First-principles data

With r²SCAN, we obtain for an O vacancy with 2 Al in place of 2 Hf beside it near the interface of amorphous HfO2 on amorphous In2O3 (0.0 Å into the amorphous HfO2 from interface 1) (remark: one site in one model; shallow levels aren't counted; the defect moves or rebonds away from this site; a nearby site is lower; a lower state of another sort isn't counted) a preferred charge state for a Fermi level at the valence band top of amorphous In2O3 of 2 e and a defect charge state with the Fermi level at the conduction band edge of amorphous In2O3 of 0.00 e.